| Crystal | Symmetry | System | Method | Remark | Result |
|---|---|---|---|---|---|
| CuCd2BS4 | I-4 | - | TASK | - | calculated excess of the least direct gap over the band gap in TASK 0.00 eV |
| Ba1 F1 S1 | C2/m, no. 12 | - | a photodiode's simulation (drift-diffusion, with HSE06's gap and AMSET on r2SCAN's bands) | - | bandwidth-efficiency product 0.00 GHz; quantum efficiency at 355 nm 0.00 % |
| Mo3Al2C | P4132 | (211) surface | DFT-r2SCAN | - | work function 4.1 eV |
| zinc indium tin phosphide ZnIn₂SnP₄ | I-42m, no. 121 | - | TASK | - | calculated band gap 1.7 eV |
| K2PtSe2 | Immm | - | AMSET without the carriers' screening of phonons (r2SCAN's bands fitted to HSE06's, with spin-orbit coupling) | - | share of polar phonons in the pure crystal's scattering of holes at 600 K 95 %; ratio of the best axis's peak power factor with holes at 600 K by AMSET to the worst axis's at that doping 41.2; peak power factor with holes at 600 K by AMSET along the best axis 29.0 μW/(cm K²); conductivity with 10¹⁹ holes per cm³ at 600 K by AMSET 3 S/cm; mobility with 10¹⁹ holes per cm³ at 600 K by AMSET 2 cm²/(V s) |
| holmium iron boride HoFeB | P4/nmm, no. 129 | - | r2SCAN+rVV10 | 4f moments left out; the magnetic order is undecided | largest atomic moment 1.78 μB; magnetisation 0.42 T; size of the spin polarisation at Fermi level 32 %; lead of parallel spins over the best other order -1 meV per magnetic atom |
| thortveitite-type Zn₂P₂O₇ | - | - | DD-r2SCANH with spin-orbit coupling | - | calculated band gap 7.9 eV |
| TcCo2Ga4 | P4/mmm | (100) surface | DFT-r2SCAN | - | surface energy 1.6 J/m² |